Simulation summary

Within transition-state theory on HSE06-D3(BJ)//r2SCAN+rVV10, MoO2Cl2 adsorbed on a full inhibitor layer of CF3COOH (bound by CF3COOH + NH2* → C2O2F3* + NH3; 3.4 per nm²) on amorphous Si3N4 with 4.3 NH2 and 4.3 NH per nm² (1.16 nm² cell) (remark: not checked against measurements; one patch of a glass that a learned potential made; the slab has a lower form; with estimated vibrations) is found to have a Arrhenius activation energy of molecular desorption (400 °C) of 0.82 eV, a log10 of the rate constant of molecular desorption in s⁻¹ (250 °C) of 9.8, a log10 of the rate constant of molecular desorption in s⁻¹ (400 °C) of 11.6 and a log10 of the rate constant of molecular desorption in s⁻¹ (550 °C) of 12.7. Within scalar-relativistic Hartree-Fock, a neutral B atom interacting with a neutral N atom in vacuum (lowest-energy electronic solution found, vs. two non-interacting atoms) (remark: not checked against measurements) is found to have an interaction energy (0.05 Å apart) of 7374.2 eV, an interaction energy (0.07 Å apart) of 4741.5 eV, an interaction energy (0.1 Å apart) of 2874.2 eV, an interaction energy (0.125 Å apart) of 2048.6 eV, an interaction energy (0.15 Å apart) of 1520.1 eV and an interaction energy (0.2 Å apart) of 899.9 eV. the reaction SiI2* → SiI* + I* on Si-terminated CoSi2(111) was studied in harmonic transition-state theory on r2SCAN+rVV10//rev-vdW-DF2 (remark: the same calculation in rev-vdW-DF2 missed its lab check on barriers), where its log10 of the forward rate constant in s⁻¹ (200 °C) equals 10.9, its log10 of the forward rate constant in s⁻¹ (300 °C) equals 11.2, its log10 of the forward rate constant in s⁻¹ (400 °C) equals 11.4, its log10 of the backward rate constant in s⁻¹ (300 °C, per site at unit coverages) equals 5.3 and its log10 of the reaction probability per collision from the gas (300 °C) equals 0.0. Substitutional S (S_Si) in diamond cubic silicon (spin-polarized, total moment 0 μB at charge state +2 and 1 μB at charge state +1) was studied in DD-r2SCAN, where its mass-weighted displacement ΔQ between the charge states (+2/+1) equals 0.43 amu^½ Å and its largest displacement of an atom between the charge states (+2/+1) equals 0.02 Å. Ni at an interstitial site (Niᵢ) in α-gallium nitride (spin-polarized, total moment 1 μB at charge state +1 and 0 μB at charge state 0) was studied in DD-r2SCAN (remark: such values missed their lab check), where its relaxation energy (charge +1, from the geometry of charge 0) equals 0.90 eV, its Huang Rhys factor (charge +1, from the geometry of charge 0) equals 34, its effective phonon energy (charge +1, along the +1/0 configuration coordinate) equals 23 meV, its relaxation energy (charge 0, from the geometry of charge +1) equals 0.80 eV, its Huang Rhys factor (charge 0, from the geometry of charge +1) equals 27 and its effective phonon energy (charge 0, along the +1/0 configuration coordinate) equals 26 meV. An O atom (bonded to 1 In, 1 Ga and 1 Zn; 3.27 Å from the defect) at interstitial H (charge -1; as H on metal; nearest metals Zn at 1.6 Å, Ga at 1.8 Å, In at 3.0 Å, In at 3.2 Å and Zn at 3.3 Å) in amorphous In-Ga-Zn oxide (In:Ga:Zn = 2:1:1) was studied in r²SCAN (remark: such values missed their lab check; a learned potential made the glass; usually not the lowest form at this charge), where its quadrupole coupling C_Q of ¹⁷O equals 4.76 MHz and its field-gradient asymmetry η equals 0.58. the vapor-phase ligand metathesis of NbI₅ with BH₃ giving NbHI₄ and BH₂I was studied in CCSD(T)//ωB97X-D3(BJ) (remark: not checked against measurements), where its reaction enthalpy at 298 K equals 10.3 kJ/mol. The [011̄] step (for a miscut toward (111)) on the (211) surface of cubic molybdenum in Im3̄m (stepped (855) face without reconstruction, monolayer steps, 11.7 Å terrace width, mean of the 12-coordinate Mo atoms counting bonds up to 3.25 Å) was studied in GGA-PBEsol, where its outward displacement from the bulk site (normal to the vicinal surface) equals 0.02 Å, its mean change in its bond lengths from the bulk equals -1.1 % and its centre of its occupied d states (relative to the Fermi level) equals -2.63 eV. a single Rh adatom at an Mg-substituted A-type step of Rh(111), with every second edge atom replaced by Mg was studied in transition-state theory on r2SCAN+rVV10 with PBEsol's prefactor (remark: this method missed its lab check on barriers; the adatom is metastable, as it's lower once it enters or rearranges the surface; the slab's magnetism may be an artefact; the added element's arrangement is assumed), where its rate per path of hopping along the step's foot (25 °C) equals 0.046 s⁻¹, its rate per path of hopping along the step's foot (100 °C) equals 29 s⁻¹, its rate per path of hopping along the step's foot (250 °C) equals 45000 s⁻¹ and its rate per path of hopping along the step's foot (400 °C) equals 2.7e+06 s⁻¹. CCHCHCC(ads) → CHCHC(ads) + C2(ads) on Ru(101̄5) was studied in rev-vdW-DF2 (remark: this method missed its lab check), where its activation barrier from the adsorbed reactant equals 0.94 eV. Within DD-r2SCAN, Ru at an interstitial site (Ruᵢ) in α-alumina in R3̄c (spin-polarized, total moment 1 μB at charge state -1 and 0 μB at charge state -2) (remark: one charge is never the lowest (negative U)) is found to have a transition level above valence band (-1/-2) of 7.67 eV and a transition level below conduction band (-1/-2) of 2.48 eV. Within GGA-PBEsol, Ruddlesden-Popper-type Sr₃Ti₂O₇ with hafnium substituting for 2 of the titanium atoms in 2 formula units (lowest arrangement found, stress-free, space group Cc, the ideal Ruddlesden-Popper cell's axes a ≤ b) (remark: not checked against measurements) is found to have a lattice constant a of 3.978 Å, a lattice constant b of 3.978 Å, a lattice constant c of 20.615 Å, a volume per formula unit of 163.13 Å³, a mean bond angle at the anions that join octahedra of 163.7 degrees and a largest deviation of a cell angle from 90° of 0.2 degrees. the gas-phase complex formed between MoOCl₄ and NH₃ prior to the addition step that gives Mo(NH₂)(OH)Cl₄ (spin multiplicity 1) was studied in ωB97X-D3(BJ), where its H-N distance (bond that the reaction breaks) equals 1.02 Å, its H-N Mayer bond order (bond that the reaction breaks) equals 0.95, its Mo-N distance (bond that the reaction forms) equals 2.28 Å, its Mo-N Mayer bond order (bond that the reaction forms) equals 0.50, its H-O distance (bond that the reaction forms) equals 2.62 Å and its H-O Mayer bond order (bond that the reaction forms) equals 0.00. planar-constrained hexagonal h-AlN with 8.33% of the cations replaced by Sc (relaxed lattice parameters and positions (zero stress), one Al₄₄Sc₄N₄₈ SQS, no configurational averaging) was studied in HSE06 on r2SCAN+rVV10 geometries (remark: not checked against measurements), where its highest filled level relative to the wurtzite phase's (aligned at the anions) equals 1.25 eV and its lowest empty level relative to the wurtzite phase's (aligned at the anions) equals -0.06 eV. Within ωB97M-V//ωB97X-D3(BJ), gaseous HfCl3(NH2) (name: amidotrichlorohafnium) is found to have a Hf 5d share of the extra electron's orbital in the relaxed anion of 58 %, a Hf 6s share of the extra electron's orbital in the relaxed anion of 27 %, a Cl 3p share of the extra electron's orbital in the relaxed anion of 5 %, a share of the extra electron's orbital in the relaxed anion that lies outside the free atoms' occupied shells of 8 % and a root-mean-square radius of the extra electron's orbital in the relaxed anion of 1.8 Å. the reaction Si2H6* + I* → SiH3SiH2* + HI* on Si-terminated Mo3Si(110) was studied in optB88-vdW//rev-vdW-DF2 (remark: not checked against measurements; an adsorbate has partly split), where its reaction energy (each species adsorbed separately) equals 0.66 eV. interstitial Cl in amorphous In-Ga-Zn oxide (In:Ga:Zn = 2:3:1) (Fermi level at the conduction band minimum, against ½Cl2) was studied in DD-PBE0 (remark: a learned potential made the glass; not checked against measurements), where its standard deviation over sites of the formation energy (charge -1) equals 0.48 eV. The etch step (*O)3Si(OH) + HF(g) → (*O)2SiF(OH) + *OH (HF breaking the Si-O back bond) on α-cristobalite SiO₂(101) with 4.9 single Si-OH groups per nm² (periodic surface cell, 1.63 nm² in area) was studied in r2SCAN+rVV10, where its Bader charge of the reacting Si atom at the transition state equals 3.35 e, its Bader charge of the reacting O atom at the transition state equals -1.59 e, its Bader charge of the reacting F atom at the transition state equals -0.81 e and its Bader charge of the reacting H atom at the transition state equals 0.68 e. Mo substituting for Si at the coincidence interface of tetragonal MoSi2(110) with two sheets of graphene (1 antisite per 0.71 nm² of interface, 4:13 coincidence of surface cells, twist angle 13.9°, in-plane strains of 2.1% and 1.8% in graphene) was studied in r2SCAN+rVV10 (remark: not checked against measurements; an idealized interface, with no sites tried inside the graphene; may not be fully relaxed), where its free-surface segregation energy from a substitutional site in bulk MoSi2 (negative if bound) (antisite atom on the graphene fracture surface) equals 3.70 eV. Interstitial C in Al5W in P6322 was studied in RPBE (remark: not checked against measurements), where its formation energy relative to that of C's most stable site (extreme Al-rich limit, where a native defect costs no energy) equals 0.00 eV, its formation energy relative to that of C's most stable site (extreme W-rich limit, where a native defect costs no energy) equals 0.00 eV and its formation energy relative to that of C's most stable site (chemical potentials midway between their two extremes) equals 0.00 eV. An In atom (bonded to 6 O; 3.75 Å from the defect) at interstitial H (charge -1; as a hydroxyl; nearest metals Ga at 2.4 Å, Zn at 2.6 Å, Zn at 2.8 Å, In at 2.9 Å and Ga at 3.0 Å) in amorphous In-Ga-Zn oxide (In:Ga:Zn = 4:2:3) was studied in HSE06 on r2SCAN geometries (remark: such values missed their lab check, which had only other elements; a learned potential made the glass; metals trap two of the electrons, and in HSE06 such forms are almost never as stable as charge +1), where its quadrupole coupling C_Q of ¹¹⁵In equals 161 MHz. Within r2SCAN+rVV10, rutile TiO₂ with 1 Ti replaced by Al and 1 interstitial hydrogen in a supercell of 8 formula units (most stable candidate in the search, (110) layer of P1 symmetry locked in plane to the IrO₂ lattice) (remark: not checked against measurements) is found to have an effective coordination number of Ti of 5.1, a largest displacement of Ti from its ideal site of 0.28 Å, a largest displacement of O from its ideal site of 0.22 Å, a mean bond length of H of 0.981 Å, a shortest bond of H of 0.981 Å and an effective coordination number of H of 1. Within PBEsol ΔSCF on r2SCAN+rVV10 geometries, a Hf atom (bonded to 4 Cl, and to 2 O of the surface) of intact adsorbed HfCl4 on hydroxylated monoclinic ZrO₂(1̄11) surface (4.5 bridging OH/nm²) (coverage 0.75 × 10¹⁴ cm⁻²) (remark: its lab check passed, but had no case like this; its calibration, in a metal, may not carry over; a bond of the surface opens; less sure for a transition metal in a compound) is found to have a core-level Hf 4f7/2 binding energy (from the vacuum level of the adsorbate-free surface, calibrated to one measured line) of 21.34 eV. gaseous CH3CF3 (name: 1,1,1-trifluoroethane) was studied in ωB97X-D3(BJ), where its Hirshfeld charge on the CH3 group equals 0.07 e, its Hirshfeld charge on the C atom that bears no H equals 0.20 e and its Hirshfeld charge on each F atom equals -0.09 e.